Calculated properties

formula; space group; case; theory; remark; result
ordered Ge0.5Si0.5SSe; P1, triclinic; P1 ordering, 67% unlike pairs; LDA; -; V/N 23.1 A^3/atom
ZnSnSb2; I-42d; -; optB88-vdW; without LO-TO splitting; maximum zone-center phonon frequency (no LO-TO splitting) 191 cm^-1